Calculated properties

bare, unpassivated (-111) surface of the monoclinic polymorph of ZrO2, surface Zr atom (bonded to 6 O, and to I of the adsorbate; 1.4 Å below the adsorbate-free surface's top heavy atom; one of 4 alike) beside intact adsorbed HfI4, surface concentration Γ = 0.75 nm⁻² by r2SCAN ΔSCF on r2SCAN+rVV10 geometries (remark: its lab check passed, but had no case like this; its calibration, in a metal, may not carry over; less sure for a transition metal in a compound) => core-level Zr 3d5/2 binding energy (from the vacuum level of the adsorbate-free surface, calibrated to one measured line) 186.52 eV